DFT results

crystal & space group & case & theory & result \\
\hline
Sc4GeSe3 & Pm-3m & - & r²SCAN+rVV10 & density ρ 5.02 g/cc; formation energy ΔE_cp relative to the most competing phases 10 meV/atom; cohesive energy 5.31 eV/atom; total DOS at the Fermi energy 0.37 per eV per atom \\
orthorhombic NdTe3 & Cmcm, orthorhombic & - & r²SCAN+rVV10 & E_form -1.17 eV/atom \\
hexagonal GeN3Ti4 & P6_3/mmc, hexagonal & (10-10)-oriented surface & r²SCAN+rVV10 & work function φ 3.19 eV \\
tetragonal BiLaO8V2 & I-4m2, tetragonal & - & HSE06 hybrid DFT & E_form -2.56 eV/atom \\
S4Sc2Zn thiospinel & - & - & r2SCAN meta-GGA & compression modulus 82 GPa \\
rhombohedral C3N6Sc2 & R-3c, rhombohedral & - & r2SCAN meta-GGA & vertical energy gap from the conduction band edge to the next band up 0.19 eV; minimum VB1–VB2 splitting over states near the VBM 0.00 eV; minimum eigenvalue of the hole effective-mass tensor 1.26 m_0; maximum eigenvalue of the hole effective-mass tensor 4.77 m_0; energy separation between the VBM and the opposite-spin valence band edge 0.00 eV; splitting between the top two valence bands at the VBM 0.07 eV \\
tetragonal BaCd7Cu16S32Sn8 & I-42m, tetragonal & - & r²SCANh & net magnetic moment μ 0.00 Bohr magnetons per atom \\
Pd7InSi2 & I4/mmm & neutral Pd vacancy, Pd-rich & r2SCAN meta-GGA & E_f 1.17 eV \\